First-principles data

With AFQMC, we obtain for RbCsCaH4 [I4mm] an E_coh of 2.255 eV atom⁻¹.